Simulation summary

compound  case  theory  remark  result
cyclo[CH2CH2CH2CH2CH2] adsorbed on silicon-terminated C54-TiSi2(111)  -  rev-vdW-DF2  -  longest C-C bond length within the adsorbate 1.55 Å
MoH2(cyclo[CCHCHCHCH])Cp adsorbed on Si-terminated tetragonal MoSi2(112)  -  rev-vdW-DF2  -  longest C-C bond length within the adsorbate 1.52 Å; longest Mo-H bond length within the adsorbate 1.95 Å
CH3N(CH3)CH2C(CH3)O adsorbed on Cu(111)  -  rev-vdW-DF2  -  longest C-C bond length within the adsorbate 1.51 Å; C-O bond length within the adsorbate 1.23 Å; longest C-N bond length within the adsorbate 1.48 Å
adsorbed SiH2OC(CH3)(CHC(CH3)(O)) on CoSi2(110) with Co/Si termination  -  rev-vdW-DF2  -  longest C-C bond length within the adsorbate 1.51 Å; longest C-O bond length within the adsorbate 1.50 Å; O-Si bond length within the adsorbate 1.74 Å; longest Si-H bond length within the adsorbate 1.70 Å
Ni(CH2CCH2) adsorbed at the Ni-terminated (100) face of δ-Ni2Si, with axes b < a < c  -  rev-vdW-DF2  -  longest C-C bond length within the adsorbate 1.41 Å
Al(N(CH3)2)Cp adsorbed on Al-terminated Al3Ti(110)  -  rev-vdW-DF2  -  longest C-C bond length within the adsorbate 1.45 Å; Al-C bond length within the adsorbate 2.15 Å
Al(acac)(CH3)2 adsorbed on Rh(111)  acac: acetylacetonate  rev-vdW-DF2  a bond is so stretched that an adsorbate may be little more than its pieces; some starts fell apart, so it may be short-lived  longest C-C bond length within the adsorbate 1.51 Å; longest Al-O bond length within the adsorbate 1.86 Å; longest C-O bond length within the adsorbate 1.40 Å
Ir(C2H4)2(acac)/Ir(211) adsorption system  acac: acetylacetonate  rev-vdW-DF2  -  longest C-C bond length within the adsorbate 1.51 Å; longest Ir-O bond length within the adsorbate 2.29 Å; longest C-O bond length within the adsorbate 1.38 Å
cyclo[CH(SiH)CHCHCHCH] adsorbed on Si-terminated TaSi2(10-12)  -  rev-vdW-DF2  -  longest C-C bond length within the adsorbate 1.56 Å
cyclic surface species [CH2CH2CH2CH2CH2] on the Si termination of Mo3Si(110)  -  rev-vdW-DF2  -  longest C-C bond length within the adsorbate 1.55 Å
Al(N(CH3)2)Cp adsorbed on Al-terminated RuAl(100)  -  rev-vdW-DF2  -  longest C-C bond length within the adsorbate 1.46 Å
Ti(HN(CH3)2)Cp(NH) adsorbed on N/Ti-terminated TiN(100)  -  rev-vdW-DF2  -  longest C-C bond length within the adsorbate 1.43 Å